orthorhombic CuAlF₄ [Cmmm] by HSE06 -> calculated band gap 2.92 eV
monoclinic B₅NP₄ [Cm] by GFN1-xTB (tight binding) -> volume 10.6 Å³/atom